Simulation summary

(110)-oriented NaRaIrH6 surface (F-43m), 11.2 Å film / PET-MAD-S 1.6 (machine-learned potential) / surface energy: 0.4 J/m2
(110)-oriented ScPtAgZn surface (F-43m), 11.3 Å film / LDA (remark: doubtful: it includes the strain energy of another functional's geometry) / surface energy: 1.4 J/m2
(001)-oriented TaAs2 surface (I4/mmm), 8.5 Å film / MS1 (remark: doubtful: it includes the strain energy of another functional's geometry) / surface energy: 0.6 J/m2
Nb3TiC2Ge2 (P3m1), (11-20) surface, 7.9 Å film / HSE12s (remark: doubtful: it includes the strain energy of another functional's geometry) / surface energy: 2.5 J/m2
(100)-oriented IrB surface (Cmcm), 6.0 Å film / PBEsol / surface energy: 2.7 J/m2
(100)-oriented TaNbPd surface (P4/nmm), 8.2 Å film / HSEsol+SOC (remark: doubtful: it includes the strain energy of another functional's geometry) / surface energy: 2.8 J/m2
(001)-oriented Gd2S3 surface (Pnma), 15.1 Å film / HSE06 (remark: doubtful: it includes the strain energy of another functional's geometry) / surface energy: 1.1 J/m2
Fe3Ir8 (C2/m), (100) surface, 4.1 Å film / r2SCAN (remark: doubtful: it includes the strain energy of another functional's geometry) / surface energy: 3.0 J/m2